Computed values

According to BEEF-vdW, a neutral H interstitial in VW7 [P4/mmm] (32-atom cell, V-rich) (remark: doubtful: it includes the strain energy of another functional's geometry) has a defect formation enthalpy ΔHf of 0.81 eV. At the LDA level, a neutral missing Ag atom in AgMg2Ni [Fm-3m] (32-atom supercell, elemental reference states) shows a defect formation enthalpy ΔHf of 0.68 eV.